DFT results

Task: estimate the r2SCAN+rVV10 result for cubic rocksalt (B1) GaN with 33.3% indium substitution on the cation sublattice (σ = 0, single SQS configuration, Ga32In16N48).
Answer: average volume per cation 21.56 Å^3